Task: estimate the r2SCAN0 result for ordered ScIn₀.₅Al₀.₅O₃ (No. 146) (R3 ordered phase, 100% dissimilar pairs) (remark: doubtful: it includes the strain energy of another functional's geometry).
Answer: energy per atom referenced to the R3-ordered phase with 54% unlike pairs 7.305 meV atom⁻¹

Task: estimate the MACE-MPA-0 (machine-learned potential) result for ordered ScIn₀.₅Ga₀.₅O₃ (No. 146) (R3 ordered phase, 23% dissimilar pairs).
Answer: energy per atom referenced to the R3-ordered phase with 54% unlike pairs 2.568 meV atom⁻¹